Ba2YNi3O7 (Pmmm)
functional: r²SCAN+U
E_form: -2.2 eV atom⁻¹

Zr3SiN (Cmcm)
functional: DFT-r2SCAN
resistivity × MFP, worst axis: 36.7 ×10⁻¹⁶ Ω m²

Co2SnTa4Se12 (C2/m)
functional: r²SCAN+rVV10
Fermi-level density of states: 0.096 per eV per atom

Heusler Cu2ZrAl
functional: DFT-r2SCAN
Cu–Al nearest-neighbor distance: 2.69 angstrom
Cu–Zr nearest-neighbor distance: 2.69 angstrom

ZnRhTeO6 (P-31c)
functional: DFT-r2SCAN
3d-projected local density of states at the Fermi level per eV per zinc atom: 0.030
4d-projected local density of states at the Fermi level per eV per rhodium atom: 1.72
5s-projected local density of states at the Fermi level per eV per tellurium atom: 0.016
5p-projected local density of states at the Fermi level per eV per tellurium atom: 0.031
2p-projected local density of states at the Fermi level per eV per oxygen atom: 0.27

C12H15NO5S (P2_1)
functional: r²SCAN+rVV10
E_form: -0.3 eV atom⁻¹

C8H10MnN12 (P-1)
functional: r²SCAN+rVV10
E_VBM − E_VBM(opposite spin): 1.21 eV
spin splitting between the conduction band edges: 0.16 eV

Ca4Ag3Au (Pmm2)
functional: DFT-r2SCAN
E_form: -0.4 eV atom⁻¹

Ca2AgGa3Al4 (P-4m2)
functional: DFT-r2SCAN
perceptual lightness L*: 80
a* value: -1
b*: -4
C*: 4

Y2NiGe (P2_1/m)
functional: DFT-r2SCAN
Fermi-level density of states: 0.26 per eV per atom

Li8LuO6 (R-3)
functional: DFT-r2SCAN
resistivity × MFP, worst axis: 35.2 ×10⁻¹⁶ Ω m²
current spin polarization: -98 %

HgZnTe2 (R3m)
functional: r²SCAN+rVV10
E_form: -0.3 eV atom⁻¹

CoNiPd (C2/m)
functional: DFT-r2SCAN
cobalt 3d occupation number per atom: 7.7
Co 3d-band center vs. E_F (occupied states): -2.97 eV
nickel 3d occupation number per atom: 8.8
Ni 3d-band center vs. E_F (occupied states): -2.14 eV
palladium 4d occupation number per atom: 9.3
Pd 4d-band center vs. E_F (occupied states): -3.46 eV

Li3Ir2H9 (P6_3/mmc)
functional: r²SCAN shifted to the HSE06 gap
long-wavelength index of refraction: 2.16
high-frequency dielectric constant: 4.65
n(589 nm): 2.26
optical anisotropy Δn in the long-wavelength limit: 0.253
Δn(589 nm): 0.252
constringence: 13

Ta2VSi6 (C222)
functional: DFT-r2SCAN
V quadrupolar coupling magnitude: 2.93 MHz
frequency of the uppermost V NQR line: 0.594 MHz

Sc4In2O9 (P-3c1)
functional: DFT-r2SCAN
K_0: 185 GPa

C28H26CuN4O10 (P-1)
functional: r²SCAN+rVV10
carbon 2p occupation number per atom: 2.5
occupied C 2p band centre relative to the VBM: -5.39 eV
oxygen 2p occupation number per atom: 4.7
occupied O 2p band centre relative to the VBM: -3.77 eV

CuAu6 (R-3m)
functional: DFT-r2SCAN
E_form: 0.0 eV atom⁻¹

FrGaP (Immm)
functional: r²SCAN+rVV10
Fermi-level density of states: 0.26 per eV per atom

Ba2MoO3F4 (Cc)
functional: r²SCAN shifted to the HSE06 gap
long-wavelength index of refraction: 1.82
high-frequency dielectric constant: 3.30
n(589 nm): 1.85
optical anisotropy Δn in the long-wavelength limit: 0.098
Δn(589 nm): 0.115
constringence: 31

CH5NaO6P2 (P2_1/c)
functional: r²SCAN + SOC
spin splitting of the valence band: 0.00 meV
coefficient α of the SOC-induced valence-band spin splitting: 0.00 eV Å
spin splitting of the conduction band: 0.00 meV
spin-splitting coefficient α for conduction electrons: 0.00 eV Å

CsMn(SCN)3 (P21/c)
functional: DFT-r2SCAN
K_0: 14 GPa

BaCrCoP2 (I-4m2)
functional: DFT-r2SCAN
resistivity × MFP, worst axis: 79.5 ×10⁻¹⁶ Ω m²
current spin polarization: 77 %

Mg2RhAu4 (I4/mmm)
functional: DFT-r2SCAN
bare Drude plasma energy: 4.75 eV
minimum unscreened plasma energy over polarizations: 3.81 eV
lowest volume plasmon energy E_p: 8.59 eV
plasmonic figure of merit −ε′/ε″ at 633 nm: 0.39
solar absorptance α_s (opaque): 38 %
visible transmittance T_vis at a film thickness of 10 nm: 27 %

Ta2VW5 (I4/mmm)
functional: DFT-r2SCAN
perceptual lightness L*: 79
a* value: 2
b*: 1
C*: 2

Ag2HgSnTe2S2 (C2)
functional: r²SCAN+rVV10
hole effective mass at 18° from the c* axis: 0.61 m_0
m_h* along b: 0.67 m_0
hole effective mass at 18° from the a axis: 1.0 m_0

C13H21NO4S (C2)
functional: r²SCAN+rVV10
N-site V_zz: -11.6 ×10²¹ V/m²
EFG asymmetry parameter η at the N site: 0.20
N quadrupolar coupling magnitude: 5.74 MHz
frequency of the uppermost N NQR line: 4.59 MHz
S-site V_zz: 3.60 ×10²¹ V/m²
EFG asymmetry parameter η at the S site: 0.64

Ca2TaVO6 (P-1)
functional: r²SCAN+U
B/G ratio: 1.77
longitudinal sound velocity v_L: 7.30 km s⁻¹
transverse speed of sound: 4.14 km s⁻¹
mean acoustic wave velocity: 4.61 km s⁻¹
Debye temperature: 604 K
amorphous limit of the lattice thermal conductivity: 1.7 W m-1 K-1

Ba2CdSe3 (Pnma)
functional: DFT-HSE06
calculated bandgap: 2.6 eV

Co5RhIr6 (Immm)
functional: DFT-r2SCAN
magnitude of the Rh spin magnetic moment with spin-orbit coupling: 0.32 Bohr magnetons

Na2SrCl4 (Cmcm)
functional: r²SCAN+rVV10
shear modulus μ: 15.1 GPa
elastic modulus: 38.6 GPa
Poisson's ratio: 0.28
theoretical density: 2.70 g/cc
incompressibility K: 28.6 GPa
universal elastic anisotropy index: 0.43

Co2Fe3Cr(PO4)6 (R3)
functional: r²SCAN+U
magnetic polarization J: 0.16 T